First-principles data

α-quartz silica, rhenium on the silicon site, charge -1, spin 2, about C2 symmetry, nucleus: O with 1 Si at 1.57 Å and 1 Re at 1.95 Å, 1.95 Å from the atom with the most spin, mean of 2 alike by DD-PBE0 on HSE06 geometries (remark: the ground state is unsure) → ¹⁷O Fermi contact term -4.56 MHz, b(¹⁷O) in A∥ = a + 2b 2.28 MHz, CQ(¹⁷O) -4.06 MHz, spin density integrated over the atom's Voronoi cell 0.164 electrons
bare W(110) surface, reaction TaCl5 → TaCl4* + Cl* at a full inhibitor layer of butanethiol (bound by BuSH → C4H9* + S* + ½ H2; 2.7 per nm²), less one molecule per cell,, 1.48 nm² cell by rev-vdW-DF2//r²SCAN+rVV10 (remark: not checked against measurements; an unconfirmed saddle; the inhibitors move aside, over an unknown barrier) → saddle-point energy relative to the isolated reactants -2.70 eV, barrier height measured from the adsorbed state 0.38 eV